Computed values

formula; case; theory; remark; log10 k_∞ (s⁻¹), upper bound, 200 °C; log10 k_∞ (s⁻¹), upper bound, 300 °C; log10 k_∞ (s⁻¹), upper bound, 400 °C
gas-phase reaction In(tBu)Cl2 → InCl2 + tBu; -; a collision-limit estimate on CCSD(T)//PBE0-D3(BJ); not checked against measurements; -5.7; -1.3; 1.8
gas-phase reaction AlEt3(py) → AlEt3 + pyridine; py: pyridine; a collision-limit estimate on ωB97M(2)//PBE0-D3(BJ); not checked against measurements; 6.0; 8.2; 9.7
the gas-phase reaction Li(NEt2) → Li + NEt2; -; a collision-limit estimate on PBE0-D3(BJ); not checked against measurements; -8.8; -4.4; -1.3
the gas-phase reaction GeCl3(NiPr2) → GeCl3 + NiPr2; -; a collision-limit estimate on ωB97M-V//PBE0-D3(BJ); not checked against measurements; -12.1; -6.5; -2.6
the gas-phase reaction ZnCl(NMe2) → Zn(NMe2) + Cl; -; a collision-limit estimate on ωB97M-V//PBE0-D3(BJ); not checked against measurements; -32.6; -23.9; -17.8
the gas-phase reaction SO2Cl2 → SOCl2 + O; -; a collision-limit estimate on ωB97M-V//PBE0-D3(BJ); not checked against measurements; -24.8; -17.3; -12.0
gas-phase reaction BCpCl2 → BCpCl + Cl; -; a collision-limit estimate on ωB97M(2)//PBE0-D3(BJ); not checked against measurements; -37.7; -28.1; -21.4
the gas-phase reaction Ge(NMe2)(OiPr)3 → Ge(OiPr)3 + NMe2; -; a collision-limit estimate on ωB97M-V//PBE0-D3(BJ); not checked against measurements; -14.6; -8.4; -4.2
gas-phase reaction Pd(PF3)3 → Pd(PF3)2 + PF3; -; a collision-limit estimate on PBE0-D3(BJ); not checked against measurements; 6.5; 8.5; 9.8
the gas-phase reaction PdMe2(tmeda) → PdMe(tmeda) + Me; tmeda: tetramethylethylenediamine; a collision-limit estimate on ωB97M-V//PBE0-D3(BJ); not checked against measurements; -8.5; -3.6; -0.2
gas-phase reaction AlMe(OMe)2 → AlMe(OMe) + OMe; -; a collision-limit estimate on r2SCAN-D4//PBE0-D3(BJ); not checked against measurements; -30.9; -22.2; -16.1
gas-phase reaction SnCl3(acac) → SnCl2(acac) + Cl; acac: acetylacetonato; a collision-limit estimate on CCSD(T)//PBE0-D3(BJ); not checked against measurements; -20.3; -13.8; -9.2